Computed values

Cs₂LiS₄Sb in I4̄2m
functional: r2SCAN+rVV10
average volume per atom: 29.7 Å³ per atom

CaCdO₂ in I4₁/amd
functional: HSE06 hybrid DFT
average volume per atom: 13.4 Å³ per atom

BPt₃Sr in P4mm
functional: r2SCAN meta-GGA
average volume per atom: 16.6 Å³ per atom

CsInO₈W₂ in P3̄
functional: r2SCAN meta-GGA
average volume per atom: 19.9 Å³ per atom